Calculated properties

* reactant-side complex in the gas-phase protolytic ligand exchange TaI5 + (CH3)2NNH2 → Ta(CH3N(CH3)NH)I4 + HI, singlet: ωB97X-D3(BJ) Ta–I separation for the bond that undergoes scission in the reaction 2.68 Å, bond order (Mayer) of the Ta–I bond broken on going from reactants to products 1.18, H–N separation for the bond that undergoes scission in the reaction 1.02 Å, bond order (Mayer) of the H–N bond broken on going from reactants to products 0.95, Ta-N bond distance (bond that forms during the reaction) 2.37 Å, Ta–N Mayer BO (bond made in the reaction) 0.41